Computed values

With r2SCAN, we obtain for the (10-2) surface of Sc8ThGe2S8 [#10] a surface energy σ of 0.74 J/m².
Calculations on Rh2In2Sn [P-3m1] with r2SCAN yield a shear modulus of 55 GPa and a Young's modulus of 146 GPa.